First-principles data

Task: estimate the PBEsol result for AlCuNiTi (space group F-43m) (remark: without LO-TO splitting).
Answer: highest optical phonon frequency at Γ 313 cm-1

Task: estimate the r2SCAN result for Zn2BeMgSe4 (space group P3m1) (remark: without LO-TO splitting).
Answer: highest optical phonon frequency at Γ 516 cm-1